First-principles data

We ran PBEsol on HSE06 geometries on the As–B complex (AsN–BGa) in gallium nitride (GaN) (charge +1, spin 1/2, about Cs symmetry, nucleus: Ga with 3 N at 1.92 to 1.93 Å and 1 As at 2.31 Å, 2.31 Å from the atom with the most spin) and found that its e²qQ/h for ⁶⁹Ga is 15.3 MHz and its net spin within the atom's Voronoi cell is 0.013 electrons.